DFT results

1. β-Si3N4 [P63/m], Si on N's site next to Ti on Si's site, charge +2, spin 3/2, on the N site with 3 Si at a mean 1.74 Å, about Cs symmetry, nucleus: Ti with 5 N at 2.34 to 2.75 Å and 3 Si at 2.56 to 2.66 Å, part of the defect and with the most spin: DD-PBE0 on HSE06 geometries (remark: transition-metal guests' couplings missed their lab check; the ground state is unsure; the orbital term is left out, and may be large) ⁴⁷Ti anisotropic hyperfine coupling b (A∥ = a + 2b) 0.94 MHz
2. monoclinic HfO2 [P21/c], Ti on Hf's site next to Zr on Hf's site, charge -1, spin 1/2, about C1 symmetry, nucleus: Ti with 7 O at 2.03 to 2.32 Å, part of the defect and with the most spin: HSE06 (remark: transition-metal guests' couplings missed their lab check; the orbital term is left out, and may be large) ⁴⁷Ti anisotropic hyperfine coupling b (A∥ = a + 2b) 17.0 MHz
3. 2H-aluminum nitride, Ti–O complex (Ti_Al–O_N), charge 0, spin 1, about Cs symmetry, nucleus: Ti with 3 N at 2.06 to 2.14 Å and 1 O at 2.16 Å, part of the defect and with the most spin: PBEsol on HSE06 geometries (remark: transition-metal guests' couplings missed their lab check; the orbital term is left out, and may be large) ⁴⁷Ti anisotropic hyperfine coupling b (A∥ = a + 2b) -2.98 MHz
4. beta-gallium oxide, Ti–Si complex (Ti_Ga–Si_Ga), charge +1, spin 1/2, on the Ga site with 4 O at a mean 1.84 Å and the Ga site with 6 O at a mean 2.00 Å, about Cs symmetry, nucleus: Ti with 6 O at 1.96 to 2.14 Å, part of the defect and with the most spin: HSE06 (remark: transition-metal guests' couplings missed their lab check; the orbital term is left out, and may be large) ⁴⁷Ti anisotropic hyperfine coupling b (A∥ = a + 2b) 17.4 MHz
5. periclase (magnesium oxide), Ti–B complex (Ti_Mg–B_Mg), charge -1, spin 1, about Cs symmetry, nucleus: Ti with 6 O at 2.08 to 2.28 Å and 1 B at 2.17 Å, part of the defect and with the most spin: PBEsol on HSE06 geometries (remark: transition-metal guests' couplings missed their lab check; the orbital term is left out, and may be large) ⁴⁷Ti anisotropic hyperfine coupling b (A∥ = a + 2b) -5.05 MHz
6. hafnon (hafnium silicate), Ti–F complex (Ti_Hf–F_O), charge -1, spin 1, about Cs symmetry, nucleus: Ti with 7 O at 2.11 to 2.36 Å, part of the defect and with the most spin: r2SCAN on HSE06 geometries (remark: transition-metal guests' couplings missed their lab check; the orbital term is left out, and may be large; in a test radical the isotropic part was over 25% off the all-electron value) ⁴⁷Ti anisotropic hyperfine coupling b (A∥ = a + 2b) -4.69 MHz
7. anatase titanium dioxide [I41/amd], N–N complex (N_O–N_O), charge +1, spin 1/2, about Cs symmetry, nucleus: Ti with 4 O at 1.88 to 1.93 Å and 2 N at 1.93 to 2.09 Å, 2.09 Å from the atom with the most spin: PBEsol on HSE06 geometries (remark: hardly checked against measurements for such a metal; this charge is never the stable one; the orbital term is left out, and may be large) ⁴⁷Ti anisotropic hyperfine coupling b (A∥ = a + 2b) 0.99 MHz